Computed values

Within r²SCAN, cubic BN (F-43m) with a 3.12% Ge fraction on the N sublattice (2.7×10²¹ cm⁻³) (periodic array of neutral dopants, at the undoped r2SCAN lattice, site symmetry 3m, no spin-orbit coupling) (remark: not checked against measurements; another form is close in energy, and other methods may prefer it) is found to have a theoretical mean energy of the lowest minority-spin Ge p level in the gap (above the valence band edge) of 2.01 eV, a theoretical bottom of the lowest minority-spin Ge p level in the gap (above the valence band edge) of 1.77 eV, a theoretical top of the lowest minority-spin Ge p level in the gap (above the valence band edge) of 2.27 eV, a filling of the lowest minority-spin Ge p level in the gap of 100 % and a share on Ge of the lowest minority-spin Ge p level in the gap of 35 %.